Within DFT (r2SCAN), CrPd2Pt [No. 123] is found to have an interband imaginary permittivity ε″ at 3 eV of 12 and an interband imaginary permittivity ε″ at 5 eV of 6.8.

Within DFT (r2SCAN), Sc2CuAg [No. 123] is found to have an interband imaginary permittivity ε″ at 0.5 eV of 93, an interband imaginary permittivity ε″ at 0.75 eV of 32, an interband imaginary permittivity ε″ at 1 eV of 12, an interband imaginary permittivity ε″ at 1.25 eV of 8.9, an interband imaginary permittivity ε″ at 1.5 eV of 7.5 and an interband imaginary permittivity ε″ at 2 eV of 6.9.

Ca3Ag11 [No. 71] was studied in DFT (r2SCAN), where its interband imaginary permittivity ε″ at 0.5 eV equals 94, its interband imaginary permittivity ε″ at 0.75 eV equals 56, its interband imaginary permittivity ε″ at 1 eV equals 38, its interband imaginary permittivity ε″ at 1.25 eV equals 22, its interband imaginary permittivity ε″ at 1.5 eV equals 13 and its interband imaginary permittivity ε″ at 2 eV equals 6.8.

Within DFT (r2SCAN), La2Ni3PtSn4 [No. 115] is found to have an interband imaginary permittivity ε″ at 3 eV of 9.8 and an interband imaginary permittivity ε″ at 5 eV of 7.9.

Within DFT (r2SCAN), Ti8C3N [No. 186] is found to have an interband imaginary permittivity ε″ at 3 eV of 11 and an interband imaginary permittivity ε″ at 5 eV of 9.5.

Within DFT (r2SCAN), SrCaAuSi3 [Fmmm] is found to have an interband imaginary permittivity ε″ at 0.5 eV of 17, an interband imaginary permittivity ε″ at 0.75 eV of 28, an interband imaginary permittivity ε″ at 1 eV of 12, an interband imaginary permittivity ε″ at 1.25 eV of 7.6, an interband imaginary permittivity ε″ at 1.5 eV of 7.7 and an interband imaginary permittivity ε″ at 2 eV of 13.

BaMgPd2In4 [Amm2] was studied in DFT (r2SCAN), where its interband imaginary permittivity ε″ at 3 eV equals 11 and its interband imaginary permittivity ε″ at 5 eV equals 4.5.

Sc6Rh2Sn [Immm] was studied in DFT (r2SCAN), where its interband imaginary permittivity ε″ at 0.5 eV equals 50, its interband imaginary permittivity ε″ at 0.75 eV equals 45, its interband imaginary permittivity ε″ at 1 eV equals 38, its interband imaginary permittivity ε″ at 1.25 eV equals 31, its interband imaginary permittivity ε″ at 1.5 eV equals 25 and its interband imaginary permittivity ε″ at 2 eV equals 18.